Computed values

1. bare β-Si3N4(0001), C atom (bonded to 3 H and C; C-C 1.52 Å) of intact adsorbed Ru(EtCp)2, coverage 0.67 per nm²: HSE06 ΔSCF on r2SCAN+rVV10 geometries (remark: not checked against measurements; the surface is metastable, as it has a lower form; partly dissociated, with a bond stretched by over 18%) core-level C 1s binding-energy shift (relative to C bonded to 3 H and C in gaseous Ru(EtCp)2) 1.30 eV